Calculated properties

When MoCl5 adsorbed on a full inhibitor layer of acetic acid (bound by AcOH + OH* → C2H3O2* + H2O; 0.7 per nm²) on methylated amorphous SiO2 (a model of SiOCH), with 2.8 Si-CH3 and 1.4 OH per nm² (1.45 nm² cell) is calculated with transition-state theory on HSE06-D3(BJ)//r2SCAN+rVV10 (remark: not checked against measurements; one patch of a glass that a learned potential made; the slab may have a lower form; with estimated vibrations), the 250 °C rate constant for desorption as the intact molecule, as log10(k/s⁻¹) is 11.6 and the 400 °C rate constant for desorption as the intact molecule, as log10(k/s⁻¹) is 12.7. We ran RPBE//r2SCAN+rVV10 on H-covered bixbyite In2O3(111) (2.3 H/nm², initially bare) (1.78 nm² supercell) (remark: electrons probably enter the slab's conduction band, so it's sensitive to the cell and method) and found that its shift of the vacuum level from the unmodified surface, relative to the potential deep in the slab is -0.78 eV. When a Ga atom (bonded to 4 O; 2.61 Å from the defect) at interstitial H (charge -1; as a hydroxyl; nearest metals Ga at 2.5 Å, Ga at 2.6 Å, Ga at 2.6 Å, In at 2.7 Å and Ga at 3.4 Å) in amorphous In-Ga-Zn oxide (In:Ga:Zn = 1:2:1) is calculated with HSE06 on r2SCAN geometries (remark: such values missed their lab check; a learned potential made the glass; metals trap two of the electrons, and in HSE06 such forms are almost never as stable as charge +1; includes a lasting rearrangement of the glass), the nuclear quadrupole coupling constant C_Q of ⁷¹Ga is 21.5 MHz. When an isolated pair of neutral Al and Ni atoms (lowest electronic state found, spin-unrestricted) is calculated with scalar-relativistic Hartree-Fock (remark: unlike r2SCAN's), the net number of unpaired electrons at 0.9 Å is 3, the net number of unpaired electrons at 1 Å is 3, the net number of unpaired electrons at 1.3 Å is 3, the net number of unpaired electrons at 1.4 Å is 3, the net number of unpaired electrons at 1.5 Å is 3 and the net number of unpaired electrons at 1.6 Å is 3. We ran ωB97M-V//ωB97X-D3(BJ) on the gas-phase dissociative ionization e⁻ + ZrCl2(NMe2) → ZrCl2⁺ + NMe2 + 2 e⁻ (remark: not checked against measurements) and found that its 0 K thermochemical threshold energy is 11.29 eV. When am-Cu50Ta50 (non-spin-polarized, neighbour cutoff = sum of covalent radii + 0.45 Å) is calculated with r2SCAN (remark: a learned potential made the glass), the mean Cu-Cu distance is 2.55 Å, the mean d(Cu-Ta) is 2.82 Å and the mean Ta-Ta distance is 3.04 Å. When an isolated pair of neutral Cl and Cr atoms (lowest electronic state found, the interaction energy over the bare nuclei's repulsion) is calculated with scalar-relativistic r2SCAN (remark: not checked against measurements), the ratio of the interatomic potential to the unscreened nuclear Coulomb repulsion at 0.2 Å is 0.267, the ratio of the interatomic potential to the unscreened nuclear Coulomb repulsion at 0.25 Å is 0.213, the ratio of the interatomic potential to the unscreened nuclear Coulomb repulsion at 0.3 Å is 0.168, the ratio of the interatomic potential to the unscreened nuclear Coulomb repulsion at 0.35 Å is 0.133, the ratio of the interatomic potential to the unscreened nuclear Coulomb repulsion at 0.4 Å is 0.107 and the ratio of the interatomic potential to the unscreened nuclear Coulomb repulsion at 0.45 Å is 0.0871. When the reaction Al(acac)I* → Al(acac)* + I* on Al/Ni-terminated NiAl(110) (acac: acetylacetonate) is calculated with r2SCAN+rVV10//rev-vdW-DF2 (remark: the same calculation in rev-vdW-DF2 missed its lab check; the saddle has no imaginary mode on a rigid slab; an earlier saddle may be higher), the intrinsic activation energy of the surface step, from the adsorbed reactant is 0.16 eV. We ran r2SCAN on H_i–H_i in zinc-blende boron monoarsenide (charge 0, C3v symmetry, local vibrational mode: the 2nd highest of 6, mainly a stretch of As-H) (remark: the cell may be too small) and found that its v = 0 → 1 transition wavenumber in this mode's one-dimensional anharmonic potential is 2080 cm⁻¹, its anharmonic first-overtone frequency is 4134 cm⁻¹, its ν_anh(0→1) with D replacing H is 1490 cm⁻¹, its ν(H)/ν(D) (anharmonic) is 1.396 and its anharmonic frequency shift relative to the harmonic value is -3.2 %. We ran B2GP-PLYP-D3(BJ)//ωB97X-D3(BJ) on dissociative electron attachment to gas-phase MoSF3 yielding S⁻ and MoF3 (remark: not checked against measurements) and found that its 0 K thermochemical threshold energy is 2.03 eV. We ran r2SCAN-D4/SMD//B3LYP-D4 on the aqueous cleavage of the Zr-O bond of ZrF3-OZr(OH)3 (a cluster model of ZrO2) by HF (3 further explicit waters, etchant at 1 mol/L, a path on which the metal first binds the new group) (remark: this method missed its lab check; includes the metal's uptake of water; the metal may hold too few waters; forms with a further bridge, which can be much lower, were left out) and found that its Gibbs free energy of association of the separated reactants into the reactant complex at 25 °C is -89.1 kJ mol⁻¹, its free energy of TS1 (Zr–F formation with H transfer) relative to the isolated reactants at 25 °C is -56.6 kJ mol⁻¹, its intermediate free energy referenced to the free reactants (bond not yet broken, entering group other than water bonded to the metal, 25 °C) is -138.0 kJ mol⁻¹, its ΔG of TS2 vs. separated reactants (Zr–O cleavage, 25 °C) is -86.6 kJ mol⁻¹ and its free energy of the product complex with respect to the isolated reactants at 25 °C is -95.6 kJ mol⁻¹. When the etch step (*Si)2(*SiCl)Si• + SF6(g) → (*Si)2(*SiCl)SiF + SF5(g) (the dangling bond taking F from SF6) on (2×1) Si(100) with one chlorine atom chemisorbed on each atom of the surface dimers (cell area 1.18 nm²) is calculated with transition-state theory on r2SCAN+rVV10 (remark: this method missed its lab check on barriers; semilocal DFT tends to lower or remove radicals' barriers), the log10 reaction rate (s⁻¹ per free site, from gas, 1 Torr, 25 °C) is 1.2, the log10 reaction rate (s⁻¹ per free site, from gas, 1 Torr, 250 °C) is 2.2, the log10 reaction rate (s⁻¹ per free site, from gas, 1 Torr, 600 °C) is 3.0, the log10 of the elementary-step rate constant in s⁻¹ from the adsorbed state at T = 25 °C is 8.3 and the log10 of the elementary-step rate constant in s⁻¹ from the adsorbed state at T = 250 °C is 10.5.